The (10-10) surface plane of trigonal NiPd5 (P-3m1, No. 164) (9.6 Å thick film) was studied in PBE, where its DOS within ~0.2 eV of E_F equals 1.769 states/eV per atom, its near-E_F spin polarization equals -46.98 % and its max. atomic spin moment m_s equals 0.962 μB.
Within PET-OMAD-S+D3(BJ) (machine-learned potential), monoclinic ordered MoSe1.4Te0.6 (Cm, No. 8) is found to have a heat of formation of -0.55 eV per atom.
Within r2SCAN+rVV10, a B-on-Ge substitution (B_Ge) in monoclinic SnGeSiN4 (P21/m, No. 11) (doped with 25% boron) is found to have a total spin moment m_s of the cell of 1 μB and a max. atomic spin moment m_s of 0.329 μB.
Within revTPSS, the (11-20) surface plane of rhombohedral AsP (R3m, No. 160) (16.3 Å thick film) (remark: doubtful: it includes the strain energy of another functional's geometry) is found to have an E_surf of 0.63 J/m^2.